Simulation summary

According to r2SCAN+rVV10, isolated Ni atom on substrate-free 1T-ZrS2 single layer with a cross-layer S vacancy pair on nearest-neighbour top and bottom sites (at the highest point of the minimum-energy path through the sheet) (remark: the spin state depends on the k-mesh) has a Hirshfeld-partitioned spin magnetization on Ni of 0.00 μ_B and a total magnetisation of 2 μ_B.

At the r2SCAN on r2SCAN+rVV10 geometries level, one Ar atom in Si4O5N2 in the amorphous state (passing through a ring of 6 Si, 3 N and 3 O at one periodic cell's bottleneck, centred 2.01 Å from the nearest atom of the undisturbed structure, closest contact 2.62 Å between Ar of the gas and O of the glass) (remark: not checked against measurements; a learned potential made the glass) shows a permeation activation energy E_P (maximum along the most favorable pathway through the glass, measured from the free gas) of 1.98 eV and a diffusion energy barrier ΔE_diff (top of the easiest pathway through the glass, with the lowest-energy site as zero) of 2.03 eV.